Calculated properties

formula & space group & theory & heat of formation [eV atom⁻¹] \\
\hline
rhombohedral FeInO3 & R3m & DFT (r2SCAN) & -1.75 \\
AgMn2AlTe4 & C2 & r²SCAN+rVV10 & -0.42 \\